First-principles data

According to r2SCAN, RbNaCdS2 (I-4m2) has a hole mass (harmonic mean over directions) of 0.910 m_e.

At the PBEsol level, Li2GeSSe2 (Cmc21) (remark: doubtful) shows a hole mass (harmonic mean over directions) of 0.564 m_e.

At the PBEsol level, monoclinic K₂CdThTe₂S₂ (P2/m, no. 10) shows a hole mass (harmonic mean over directions) of 0.416 m_e, a shear modulus (Hill average) of 13.61 GPa, a Young's modulus (Hill average) of 35.53 GPa, a highest zone-centre vibration of the computed cell of 248.8 cm⁻¹, a Poisson's ratio (Hill average) of 0.305 and a longitudinal speed of sound in a polycrystal of 3.134 km/s.

According to PBEsol, ZnGaAsO (Pca21) (remark: doubtful: the gap is so narrow that the bands may be inverted) has a hole mass (harmonic mean over directions) of 1.164 m_e.